formula & system & theory & remark & result \\
\hline
OH-terminated α-cristobalite SiO₂(101) bearing 4.9 single Si–OH groups per square nanometer & Si atom (in H3O3Si; bonded to 2 H and O, and to O of the surface) of the adsorbed product of the step O-SiH3* + O3 → O-SiH2(OOOH)* (earlier: SiH3(NiPr2) binds at O-H and loses NiPr2 as HNiPr2), coverage = 0.61/nm2 & r²SCAN on r²SCAN+rVV10 geometries & the product may have lower forms & ground-state q_Bader(Si) 2.92 e; Q_Bader of Si (final state, incl. core-hole charge) 2.54 e; adsorbate's uptake of Bader electrons in response to core ionisation (overstates the charge transfer) 0.23 \\
clean β-Si₃N₄(0001) slab & surface Si atom (bonded to 3 N, and to C of the adsorbate; 0.3 Å below the adsorbate-free surface's top heavy atom) beside reacted acetylacetone (enol) (split into C5H7O2 (on N and Si) and H (on N)), coverage = 0.67/nm2 & r²SCAN on r²SCAN+rVV10 geometries & the surface is metastable, as it has a lower form; other products may be lower & ground-state q_Bader(Si) 2.96 e; Q_Bader of Si (final state, incl. core-hole charge) 2.59 e \\